First-principles data

PBEsol predicts that Sn6SiC (space group P3m1) (+0.75% biaxial strain in the (0001) plane) has a volume of 28 Å^3/atom.
PBEsol predicts that Cs2RbGaF6 (space group Fm-3m) has a volume of 19 Å^3/atom.
PBEsol predicts that Na2Li2CaP2 (space group R-3m) (-2.4% uniaxial strain along [1-100]) has a volume of 19 Å^3/atom.
PET-OMat-S (machine-learned potential) gives hexagonal Al2Pt4ScY (space group #187) a volume of 18 Å^3/atom.